DFT results

Task: estimate the r2SCAN result for crystalline HfTi on amorphous HfO2 with 4.5 O/nm² between them (remark: a learned potential made the glass; this method failed its lab check).
Answer: effective workfunction Φ_eff 3.637 eV